First-principles data

## MoS4Sn in P-6m2
DFT (LDA) results
lowest q = 0 optical phonon frequency ν_opt (minus sign if imaginary): 37.38 cm⁻¹

## Bi2Li3PS6 in P-3m1
SevenNet-l3i5 (machine-learned potential) results
lowest q = 0 optical phonon frequency ν_opt (minus sign if imaginary): -257.7 cm⁻¹

## Mg3CdZn4O8 in Pm
SevenNet-0+D3(BJ) (machine-learned potential) results
lowest q = 0 optical phonon frequency ν_opt (minus sign if imaginary): 63.94 cm⁻¹

## Cd3SSeTe in P3m1
PET-OMat-S+D3(BJ) (machine-learned potential) results
lowest q = 0 optical phonon frequency ν_opt (minus sign if imaginary): 19.41 cm⁻¹

## CuTi in P-6m2, -0.8% biaxial strain in the (0001) plane
MACE-MPA-0 (machine-learned potential) results
lowest q = 0 optical phonon frequency ν_opt (minus sign if imaginary): 114.5 cm⁻¹

## P2PbSi in R3m
optB88-vdW results
lowest q = 0 optical phonon frequency ν_opt (minus sign if imaginary): 64.45 cm⁻¹

## Si2N2O in Cmc21
DFT (PBEsol) results
lowest q = 0 optical phonon frequency ν_opt (minus sign if imaginary): 177.9 cm⁻¹

## CoSiV in F-43m, +3% uniaxial strain along [001]
DFT (PBE) results
lowest q = 0 optical phonon frequency ν_opt (minus sign if imaginary): 270.6 cm⁻¹

## Pb2SSe in Pmm2
PET-MAD-S 1.6 (machine-learned potential) results
lowest q = 0 optical phonon frequency ν_opt (minus sign if imaginary): -40.04 cm⁻¹

## Ge2LaPd2 in I4/mmm
DFT (r2SCAN) results
lowest q = 0 optical phonon frequency ν_opt (minus sign if imaginary): 47.04 cm⁻¹

## cubic scandium nitride, +0.5% uniaxial strain along [001]
optB88-vdW results
lowest q = 0 optical phonon frequency ν_opt (minus sign if imaginary): 265.4 cm⁻¹

## KMoO4 in I41/a
PET-OMat-S (machine-learned potential) results
lowest q = 0 optical phonon frequency ν_opt (minus sign if imaginary): -132.2 cm⁻¹

## GeHfO8Si2 in Immm
SevenNet-0 (machine-learned potential) results
lowest q = 0 optical phonon frequency ν_opt (minus sign if imaginary): 70.07 cm⁻¹

## Cu2Sc in I4/mmm, +1.6% biaxial strain in the (001) plane
DFT (r2SCAN) results
lowest q = 0 optical phonon frequency ν_opt (minus sign if imaginary): 145.4 cm⁻¹

## CSn7 in P-43m, -1.5% biaxial strain in the (001) plane
GFN1-xTB (tight binding) results
lowest q = 0 optical phonon frequency ν_opt (minus sign if imaginary): -67.59 cm⁻¹

## CsKNiF6 in F-43m, on the lattice of CsRbNiF6
MACE-MPA-0 (machine-learned potential) results
lowest q = 0 optical phonon frequency ν_opt (minus sign if imaginary): 30.33 cm⁻¹

## CdPd2 in P63/mmc
PET-MAD-S 1.6 (machine-learned potential) results
lowest q = 0 optical phonon frequency ν_opt (minus sign if imaginary): -60.49 cm⁻¹

## Cd7Ge in P4/mmm
DFT (PBEsol) results
lowest q = 0 optical phonon frequency ν_opt (minus sign if imaginary): 30.11 cm⁻¹

## MoN2W in Pmm2
PET-OMat-S (machine-learned potential) results
lowest q = 0 optical phonon frequency ν_opt (minus sign if imaginary): 123.9 cm⁻¹

## iron(III) bromide in R-3, +2.4% biaxial strain in the (0001) plane
rVV10 results
lowest q = 0 optical phonon frequency ν_opt (minus sign if imaginary): 57.55 cm⁻¹

## Al4As5Ga4Sb3 in Pm
MACE-MPA-0 (machine-learned potential) results
lowest q = 0 optical phonon frequency ν_opt (minus sign if imaginary): 43.64 cm⁻¹

## L12 Co3Ti in Pm-3m
SevenNet-0 (machine-learned potential) results
lowest q = 0 optical phonon frequency ν_opt (minus sign if imaginary): 149.9 cm⁻¹

## MnO6SnTi2 in R3
CHGNet 0.3.0 (machine-learned potential) results
lowest q = 0 optical phonon frequency ν_opt (minus sign if imaginary): 91.28 cm⁻¹

## zirconium titanate in I-4m2, +1% uniaxial strain along [110]
DFT (PBEsol) results
lowest q = 0 optical phonon frequency ν_opt (minus sign if imaginary): -147.7 cm⁻¹